| Crystal | Space group | Method | Result |
|---|---|---|---|
| RhSnS | P2$_1$/c | DFT (PBE) | volume per atom 19.1 Å^3/atom |
| KBe2H5 | P6mm | PBEsol, harmonic | lowest Γ-point optical phonon frequency (PBEsol, negative if imaginary) 140 cm⁻¹; PBEsol maximum zone-center phonon frequency without the nonanalytic term 1869 cm⁻¹; lowest phonon frequency at cell-doubling q-points (PBEsol, negative if imaginary) 77 cm⁻¹; largest imaginary phonon frequency from PBEsol (shown as negative, 0 if none) 0 cm⁻¹; maximum phonon frequency (PBEsol) 1918 cm⁻¹; centroid of the PBEsol phonon density of states 817 cm⁻¹ |
| Rb2Pb2S3 | C2/c | r2SCAN+rVV10 | shear modulus 11 GPa; E-modulus 28 GPa |
| MgZrAu2 | Fm-3m | DFT (PBE) | shear modulus 34 GPa; E-modulus 94 GPa |